Simulation summary

Q: What does vdW-DF3-opt2 give for MgPtNiIn (F-43m, No. 216) (ε = +2% along [111], all other strain components zero)?
A: The calculated band-gap energy is 0.0 eV.

Task: estimate the HSE06 hybrid DFT result for Rb2Al2Se3S (P1, No. 1) (under an applied pressure of 4 GPa).
Answer: volume 27 A^3/atom